{"compound": "SrSc2O4 (strontium scandate)", "space_group": "Fd-3m", "method": "r²SCAN", "electron DOS effective mass [m_0]": 1.5, "300 K effective density of conduction-band states N_C [cm⁻³]": 4.6e+19, "splitting between the lowest and second-lowest conduction bands [eV]": 0.00, "hole mass [m_0]": 1.7, "hole DOS effective mass [m_0]": 6.1, "300 K effective density of valence-band states N_V [cm⁻³]": 3.8e+20}
{"compound": "LiNd5S8", "space_group": "I-4", "method": "r²SCAN", "electron DOS effective mass [m_0]": 0.63, "300 K effective density of conduction-band states N_C [cm⁻³]": 1.2e+19, "splitting between the lowest and second-lowest conduction bands [eV]": 0.18, "hole mass [m_0]": 1.1, "hole DOS effective mass [m_0]": 3.7, "300 K effective density of valence-band states N_V [cm⁻³]": 1.8e+20}
{"compound": "Ac2UNpO8", "space_group": "P-1", "method": "r²SCAN", "electron DOS effective mass [m_0]": 11, "300 K effective density of conduction-band states N_C [cm⁻³]": 9.1e+20, "energy difference from the first conduction band to the next with the same spin [eV]": 0.00, "absolute energy difference between the majority- and minority-spin conduction band edges [eV]": 0.32, "hole mass [m_0]": 32, "hole DOS effective mass [m_0]": 14}
{"compound": "Ca1 Mg1 O7 Si2 Sr1", "space_group": "P21", "method": "r²SCAN", "electron DOS effective mass [m_0]": 0.48, "300 K effective density of conduction-band states N_C [cm⁻³]": 8.2e+18, "splitting between the lowest and second-lowest conduction bands [eV]": 1.54, "hole mass [m_0]": 4.7, "hole DOS effective mass [m_0]": 8.4, "300 K effective density of valence-band states N_V [cm⁻³]": 6.1e+20}
{"compound": "As2 Fr2 V1", "space_group": "Ibam", "method": "r2SCAN+rVV10", "electron DOS effective mass [m_0]": 0.95, "300 K effective density of conduction-band states N_C [cm⁻³]": 2.3e+19, "energy difference from the first conduction band to the next with the same spin [eV]": 0.73, "hole mass [m_0]": 0.28, "hole DOS effective mass [m_0]": 2.1, "300 K effective density of valence-band states N_V [cm⁻³]": 7.8e+19}
{"compound": "Sr2Pd3O8", "space_group": "R-3m", "method": "r²SCAN", "electron DOS effective mass [m_0]": 7.9, "300 K effective density of conduction-band states N_C [cm⁻³]": 5.6e+20, "splitting between the lowest and second-lowest conduction bands [eV]": 0.31, "hole mass [m_0]": 2.7, "hole DOS effective mass [m_0]": 2.9, "300 K effective density of valence-band states N_V [cm⁻³]": 1.2e+20}
{"compound": "Cl6 Cs2 Na1 Pu1", "space_group": "I4/m", "method": "r2SCAN+rVV10", "electron DOS effective mass [m_0]": 16, "300 K effective density of conduction-band states N_C [cm⁻³]": 1.6e+21, "energy difference from the first conduction band to the next with the same spin [eV]": 0.00, "absolute energy difference between the majority- and minority-spin conduction band edges [eV]": 1.65, "hole DOS effective mass [m_0]": 25, "300 K effective density of valence-band states N_V [cm⁻³]": 3e+21}
{"compound": "Cs4 O4 Th1", "space_group": "C2/m", "method": "r2SCAN+rVV10", "electron DOS effective mass [m_0]": 0.65, "300 K effective density of conduction-band states N_C [cm⁻³]": 1.3e+19, "splitting between the lowest and second-lowest conduction bands [eV]": 1.03, "hole mass [m_0]": 2.6, "hole DOS effective mass [m_0]": 5.2, "300 K effective density of valence-band states N_V [cm⁻³]": 3e+20}
{"compound": "Cs3Ba2USe6", "space_group": "C2/m", "method": "r2SCAN+rVV10", "electron DOS effective mass [m_0]": 6.8, "300 K effective density of conduction-band states N_C [cm⁻³]": 4.4e+20, "energy difference from the first conduction band to the next with the same spin [eV]": 0.00, "hole DOS effective mass [m_0]": 19, "300 K effective density of valence-band states N_V [cm⁻³]": 2.1e+21, "VB1–VB2 splitting in the spin channel of the VBM [eV]": 0.16}
{"compound": "Co1 O10 P2 Ti2", "space_group": "P21/c", "method": "r2SCAN+U", "electron DOS effective mass [m_0]": 5.4, "300 K effective density of conduction-band states N_C [cm⁻³]": 3.2e+20, "energy difference from the first conduction band to the next with the same spin [eV]": 0.00, "absolute energy difference between the majority- and minority-spin conduction band edges [eV]": 0.02, "hole mass [m_0]": 14, "hole DOS effective mass [m_0]": 8.0}
{"compound": "Li1 Na1 S1", "space_group": "Pnma", "method": "r²SCAN", "electron DOS effective mass [m_0]": 0.34, "300 K effective density of conduction-band states N_C [cm⁻³]": 4.9e+18, "splitting between the lowest and second-lowest conduction bands [eV]": 1.27, "hole mass [m_0]": 1.5, "hole DOS effective mass [m_0]": 2.3, "300 K effective density of valence-band states N_V [cm⁻³]": 8.5e+19}
{"compound": "C14H14O2S2", "space_group": "C2/c", "method": "r2SCAN+rVV10", "electron DOS effective mass [m_0]": 14, "300 K effective density of conduction-band states N_C [cm⁻³]": 1.3e+21, "splitting between the lowest and second-lowest conduction bands [eV]": 0.00, "hole mass [m_0]": 4.0, "hole DOS effective mass [m_0]": 4.4, "300 K effective density of valence-band states N_V [cm⁻³]": 2.3e+20}
{"compound": "Br8 In1 Na2 U1", "space_group": "P2/m", "method": "r2SCAN+U", "electron DOS effective mass [m_0]": 0.44, "300 K effective density of conduction-band states N_C [cm⁻³]": 7.4e+18, "energy difference from the first conduction band to the next with the same spin [eV]": 1.93, "absolute energy difference between the majority- and minority-spin conduction band edges [eV]": 0.10, "hole DOS effective mass [m_0]": 20, "300 K effective density of valence-band states N_V [cm⁻³]": 2.3e+21}
{"compound": "Pb2In2Si2O9", "space_group": "Pna21", "method": "r²SCAN", "electron DOS effective mass [m_0]": 0.90, "300 K effective density of conduction-band states N_C [cm⁻³]": 2.2e+19, "splitting between the lowest and second-lowest conduction bands [eV]": 0.02, "hole mass [m_0]": 8.2, "hole DOS effective mass [m_0]": 9.6, "300 K effective density of valence-band states N_V [cm⁻³]": 7.5e+20}
{"compound": "Hf1 O6 Pb1 Ra2", "space_group": "Fm-3m", "method": "r²SCAN", "electron DOS effective mass [m_0]": 0.49, "300 K effective density of conduction-band states N_C [cm⁻³]": 8.7e+18, "splitting between the lowest and second-lowest conduction bands [eV]": 3.31, "hole mass [m_0]": 1.9, "hole DOS effective mass [m_0]": 11, "300 K effective density of valence-band states N_V [cm⁻³]": 9.1e+20}
{"compound": "CuAlTe2", "space_group": "I-42d", "method": "r2SCAN+rVV10", "electron DOS effective mass [m_0]": 1.3, "300 K effective density of conduction-band states N_C [cm⁻³]": 3.9e+19, "splitting between the lowest and second-lowest conduction bands [eV]": 0.00, "hole mass [m_0]": 0.56, "hole DOS effective mass [m_0]": 0.75, "300 K effective density of valence-band states N_V [cm⁻³]": 1.6e+19}
{"compound": "C12H18ClNO2", "space_group": "P21", "method": "r2SCAN+rVV10", "electron DOS effective mass [m_0]": 2.8, "300 K effective density of conduction-band states N_C [cm⁻³]": 1.2e+20, "splitting between the lowest and second-lowest conduction bands [eV]": 0.35, "hole mass [m_0]": 3.3, "hole DOS effective mass [m_0]": 8.5, "300 K effective density of valence-band states N_V [cm⁻³]": 6.2e+20}
{"compound": "Am1 Ba2 Cu1 O6", "space_group": "I4/mmm", "method": "r²SCAN", "electron DOS effective mass [m_0]": 7.6, "300 K effective density of conduction-band states N_C [cm⁻³]": 5.3e+20, "energy difference from the first conduction band to the next with the same spin [eV]": 0.55, "hole mass [m_0]": 11, "hole DOS effective mass [m_0]": 13, "300 K effective density of valence-band states N_V [cm⁻³]": 1.2e+21}
{"compound": "Dy1 Na2 Tb1 Te4", "space_group": "P2/m", "method": "r2SCAN+rVV10", "electron DOS effective mass [m_0]": 1.1, "300 K effective density of conduction-band states N_C [cm⁻³]": 3.1e+19, "splitting between the lowest and second-lowest conduction bands [eV]": 0.00, "hole mass [m_0]": 0.53, "hole DOS effective mass [m_0]": 0.97, "300 K effective density of valence-band states N_V [cm⁻³]": 2.4e+19}
{"compound": "Sm2TiO5", "space_group": "Pnma", "method": "r²SCAN", "electron DOS effective mass [m_0]": 4.9, "300 K effective density of conduction-band states N_C [cm⁻³]": 2.8e+20, "splitting between the lowest and second-lowest conduction bands [eV]": 0.00, "hole mass [m_0]": 2.4, "hole DOS effective mass [m_0]": 7.4, "300 K effective density of valence-band states N_V [cm⁻³]": 5.1e+20}
{"compound": "Ga2 I4 In1 Na1", "space_group": "P2/m", "method": "r2SCAN+rVV10", "electron DOS effective mass [m_0]": 0.34, "300 K effective density of conduction-band states N_C [cm⁻³]": 5.1e+18, "splitting between the lowest and second-lowest conduction bands [eV]": 0.16, "hole mass [m_0]": 0.22, "hole DOS effective mass [m_0]": 0.31, "300 K effective density of valence-band states N_V [cm⁻³]": 4.3e+18}
{"compound": "Cs2 F6 O2", "space_group": "P1", "method": "r²SCAN", "electron DOS effective mass [m_0]": 7.7, "300 K effective density of conduction-band states N_C [cm⁻³]": 5.3e+20, "splitting between the lowest and second-lowest conduction bands [eV]": 0.12, "hole mass [m_0]": 2.0, "hole DOS effective mass [m_0]": 9.9, "300 K effective density of valence-band states N_V [cm⁻³]": 7.8e+20}
{"compound": "Br3 Cr1 H9 N3", "space_group": "P-1", "method": "r2SCAN+U+rVV10", "electron DOS effective mass [m_0]": 5.1, "300 K effective density of conduction-band states N_C [cm⁻³]": 2.9e+20, "energy difference from the first conduction band to the next with the same spin [eV]": 0.22, "absolute energy difference between the majority- and minority-spin conduction band edges [eV]": 1.38, "hole mass [m_0]": 4.2, "hole DOS effective mass [m_0]": 4.9}
{"compound": "C18H16ClN3O2", "space_group": "P-1", "method": "r2SCAN+rVV10", "electron DOS effective mass [m_0]": 8.0, "300 K effective density of conduction-band states N_C [cm⁻³]": 5.7e+20, "splitting between the lowest and second-lowest conduction bands [eV]": 0.05, "hole mass [m_0]": 6.3, "hole DOS effective mass [m_0]": 6.2, "300 K effective density of valence-band states N_V [cm⁻³]": 3.8e+20}